transition-state theory on rev-vdW-DF2//r²SCAN+rVV10 predicts that tricarbonyl(2,3-dimethylbutadiene)ruthenium adsorbed on a full inhibitor layer of acetylacetone (enol) (bound by Hacac → C5H7O2* + ½ H2; 2.7 per nm²), less one molecule per cell, on clean Cu(111) surface (1.48 nm² periodic slab, gas held at 10 Pa) (remark: not checked against measurements; the inhibitors move aside, over an unknown barrier; with estimated vibrations) has a log10 of the equilibrium fractional coverage by the intact molecule at 250 °C, ignoring reactions of -7.6. transition-state theory on r²SCAN+rVV10 gives MoO2Cl2 adsorbed on hydroxylated (-111) surface of monoclinic HfO2 with terminal and bridging OH coverages of 2.3 and 2.3 nm⁻², respectively (1.31 nm² periodic slab, gas held at 10 Pa) (remark: not checked against measurements) a log10 of the equilibrium fractional coverage by the intact molecule at 250 °C, ignoring reactions of 0.0. transition-state theory on r²SCAN+rVV10 gives tricarbonyl(cycloheptatriene)molybdenum adsorbed on a full inhibitor layer of acetylacetone (enol) (bound by Hacac → C5H7O2* + ½ H2; 3.3 per nm²) on clean Mo(110) surface (1.54 nm² periodic slab, gas held at 10 Pa) (remark: not checked against measurements; with estimated vibrations) a log10 of the equilibrium fractional coverage by the intact molecule at 250 °C, ignoring reactions of -8.3. transition-state theory on rev-vdW-DF2//r²SCAN+rVV10 gives methoxo(methyl)bis(methylcyclopentadienyl)hafnium adsorbed on a full inhibitor layer of (dimethylamino)trimethylsilane (bound by SiMe3(NMe2) → SiC5H14N* + ½ H2; 1.9 per nm²) on clean Ru(0001) surface (1.57 nm² periodic slab, gas held at 10 Pa) (remark: not checked against measurements; with estimated vibrations) a log10 of the equilibrium fractional coverage by the intact molecule at 250 °C, ignoring reactions of -10.3. transition-state theory on HSE06-D3(BJ)//r²SCAN+rVV10 gives MoOCl4 adsorbed on amorphous SiO2 surface with an OH density of 4.1 nm⁻² (1.45 nm² periodic slab, gas held at 10 Pa) (remark: not checked against measurements; one patch of a glass that a learned potential made; the slab has a lower form) a log10 of the equilibrium fractional coverage by the intact molecule at 250 °C, ignoring reactions of -4.9. transition-state theory on rev-vdW-DF2//r²SCAN+rVV10 predicts that bis(cyclopentadienyl)dimethylhafnium adsorbed on a full inhibitor layer of butanal (bound by butanal → C4H7O* + ½ H2; 4.0 per nm²), less one molecule per cell, on clean W(110) surface (1.48 nm² periodic slab, gas held at 10 Pa) (remark: not checked against measurements; with estimated vibrations) has a log10 of the equilibrium fractional coverage by the intact molecule at 250 °C, ignoring reactions of -7.4. transition-state theory on r²SCAN+rVV10 gives MoCl5 adsorbed on a full inhibitor layer of trimethoxy(phenyl)silane (bound by SiPh(OMe)3 → SiC8H11O2* + CH3O*; 1.1 per nm²) on TiN(100) (clean surface) (1.78 nm² periodic slab, gas held at 10 Pa) (remark: not checked against measurements; its electronic state is in doubt; with estimated vibrations) a log10 of the equilibrium fractional coverage by the intact molecule at 400 °C, ignoring reactions of 0.0. transition-state theory on optB88-vdW//r²SCAN+rVV10 gives MoO2Cl2 adsorbed on a full inhibitor layer of (dimethylamino)trimethylsilane (bound by SiMe3(NMe2) + H* → SiC3H9* + C2H7N; 2.7 per nm²) on amorphous Al2O3 surface with an OH density of 7.2 nm⁻² (1.11 nm² periodic slab, gas held at 10 Pa) (remark: not checked against measurements; one patch of a glass that a learned potential made; the slab has a lower form; with estimated vibrations) a log10 of the equilibrium fractional coverage by the intact molecule at 400 °C, ignoring reactions of -7.5. transition-state theory on ωB97M-V//r²SCAN+rVV10 gives MoOF4 adsorbed on OH/NH-covered β-Si3N4(0001), with 6.0 OH nm⁻² and 6.0 NH nm⁻² (1.50 nm² periodic slab, gas held at 10 Pa) (remark: not checked against measurements; includes a surface proton's move; the slab has a lower form) a log10 of the equilibrium fractional coverage by the intact molecule at 250 °C, ignoring reactions of -2.6. transition-state theory on rev-vdW-DF2//r²SCAN+rVV10 predicts that 3-hexyne adsorbed on hydroxylated m-ZrO2(-111) surface (4.5 bridging OH/nm²) (1.33 nm² periodic slab, gas held at 10 Pa) (remark: not checked against measurements) has a log10 of the equilibrium fractional coverage by the intact molecule at 250 °C, ignoring reactions of -7.2.